Computed values

PET-OMat-S+D3(BJ) (machine-learned potential) gives ordered Rb0.5K0.5SbS2 (C2, monoclinic) an E_form of -0.83 eV atom⁻¹.
SevenNet-0 (machine-learned potential) predicts that InNb6Ti (Pm-3, cubic) has an E_form of 0.02 eV atom⁻¹.
SCAN predicts that S2SeZn3 (Imm2, orthorhombic) (remark: doubtful: it includes the strain energy of another functional's geometry) has an E_form of -0.89 eV atom⁻¹.
RPA@r2SCAN gives VNi (Cmmm) (remark: doubtful: it includes the strain energy of another functional's geometry) an E_form of -0.08 eV atom⁻¹.
SevenNet-l3i5 (machine-learned potential) predicts that CuGe2PdSc (I-4m2, tetragonal) has an E_form of -0.52 eV atom⁻¹.
DFT-r2SCAN gives ordered Ge0.75Sn0.25Se0.25Te0.75 (P4/mmm, tetragonal) an E_form of -0.04 eV atom⁻¹.
OFR2 gives CaCd2GeSi (I4mm, tetragonal) (remark: doubtful: it includes the strain energy of another functional's geometry) an E_form of -0.21 eV atom⁻¹.
RPA@PBEsol predicts that Cr2V (I4/mmm, tetragonal) (remark: doubtful: it includes the strain energy of another functional's geometry) has an E_form of -0.06 eV atom⁻¹.
rVV10 predicts that Te4Zr3 (R-3m, rhombohedral) has an E_form of -0.61 eV atom⁻¹.
DFT-r2SCAN predicts that LaPrPt4Sc2Zn2 (C222, orthorhombic) has an E_form of -1.09 eV atom⁻¹.
TPSS gives BiZr3 (P63/mmc, hexagonal) an E_form of -0.24 eV atom⁻¹.
rev-vdW-DF2 gives AlPt2SiSr (I-4m2, tetragonal) an E_form of -0.93 eV atom⁻¹.
DFT-PBEsol predicts that O9W2Y2 (P-1, triclinic) has an E_form of -2.81 eV atom⁻¹.
DFT-PBEsol predicts that Ba3CaF6Sr2 (C2/m, monoclinic) has an E_form of -2.89 eV atom⁻¹.
DFT-HSE06 gives Br5CdClIrRb (P1, triclinic) an E_form of -1.06 eV atom⁻¹.
DFT-PBEsol predicts that Hg2OS (Cm) has an E_form of -0.20 eV atom⁻¹.
optB86b-vdW predicts that HfRhPtGa (I-4m2) has an E_form of -0.92 eV atom⁻¹.
PET-OMat-S (machine-learned potential) gives Sc3Si2 (P4/mbm) an E_form of -0.73 eV atom⁻¹.
DFT-r2SCAN predicts that L12 Co3V has an E_form of -0.01 eV atom⁻¹.
DFT-PBEsol gives Ni4RhTa (F-43m, cubic) an E_form of -0.32 eV atom⁻¹.
DFT (LDA) predicts that Ag3SO4F (P-43m) has an E_form of -1.00 eV atom⁻¹.
DFT-HSE06 predicts that SrMgTiPt2 (I-4m2) has an E_form of -0.79 eV atom⁻¹.
MACE-MPA-0 (machine-learned potential) gives HfZrLi2 (P4mm) an E_form of 0.10 eV atom⁻¹.
TM gives OSn4 (Pm-3m, cubic) an E_form of -0.41 eV atom⁻¹.
DFT-HSE06 predicts that Pd3S2Sn2 (R-3m, rhombohedral) has an E_form of -0.52 eV atom⁻¹.
PET-OMat-S (machine-learned potential) gives TiPdAs (P-62m) an E_form of -0.70 eV atom⁻¹.
MACE-MPA-0 (machine-learned potential) predicts that NbSi4TiZr2 (Pm, monoclinic) has an E_form of -0.80 eV atom⁻¹.
DFT-r2SCAN predicts that Ti2MoAlN2 (Imm2) has an E_form of -0.91 eV atom⁻¹.
MACE-MPA-0+D3(BJ) (machine-learned potential) gives C4La4O3S (Cm, monoclinic) an E_form of -1.74 eV atom⁻¹.
Experimentally, Cl6Cs2Zr (Fm-3m) has a formation enthalpy of -1992 kJ/mol (298 K). MS1 gives Cl6Cs2Zr (P-3m1, trigonal) an E_form of -2.14 eV atom⁻¹.
DFT-PBEsol gives AsBa2LuO6 (Fm-3m, cubic) an E_form of -2.69 eV atom⁻¹.
DFT-HSE06 gives CaCu2ScSi2 (P-3m1, trigonal) an E_form of -0.55 eV atom⁻¹.